compound & symmetry & method & energy of formation [eV per atom] \\
\hline
HgAl2Te4 & I-4 & MACE-MPA-0+D3(BJ) (machine-learned potential) & -0.3 \\
HgZnSTe & P3m1 & MACE-MPA-0 (machine-learned potential) & -0.3 \\